Simulation summary

| Compound | System | Functional | Remark | Result |
|---|---|---|---|---|
| W_Ga accompanied by added H near the interface of an a-SiO2 layer on a-InGaZnO4 (model #2) | within non-crystalline InGaZnO4, 1.8 Å from interface no. 1 | r2SCAN meta-GGA | one site in one model; a metastable level in HSE06; the glass itself may hold the carrier; the passivant doesn't stay bonded at the defect; includes a wider rearrangement of the stack; an unsure charge correction; not checked against measurements | E_t − E_v (+3/+2), a-InGaZnO4 1.49 eV |
| O vacancy with added S near the amorphous Al2O3/amorphous InGaZnO4 interface | within non-crystalline InGaZnO4, 2.4 Å from interface no. 1 | HISS | one site in one model; a metastable level in HSE06; the glass itself may hold the carrier; the passivant doesn't stay bonded at the defect; includes a wider rearrangement of the stack; an unsure charge correction; the same calculation in HSE06 missed its lab check | E_t − E_v (+6/+5), a-InGaZnO4 3.28 eV |